Simulation summary

Within rev-vdW-DF2, the reaction Ni(iPr-amd)2* → Ni(CH3CH(CH3)NC(CH3)NC(CH3)CH3)(iPr-amd)* + H* on Al-terminated Ni2Al3(10-11) (iPr-amd: N,N'-diisopropylacetamidinate) (remark: this method puts whole depositions too far uphill) is found to have a reaction energy E_rxn, non-interacting separate adsorbates of -0.07 eV.
Within LDA on r2SCAN+rVV10 geometries, the short-circuited TaN(111)/Pca2_1-Hf0.5Zr0.5O2(001)/TaN(111) heterostructure with each electrode terminated by its Ta plane (8 cation planes thick, ordered alloy, rock-salt TaN strained to fit the film, abrupt single-domain model, polarization counted from cubic fluorite, with 1/2 O added and 1/2 H added for each outermost cation at its top interface, polarized toward the top interface) (remark: the same calculation in HSE06 missed its lab check; an electrode reconstructed) is found to have an electron Schottky barrier height with polarization pointing away from the interface of 0.76 eV, an EC − EF at the interface that the polarisation points towards of 1.07 eV, a Φp (P pointing away from the interface) of 3.22 eV and a hole Schottky barrier height with polarization pointing toward the interface of 2.92 eV.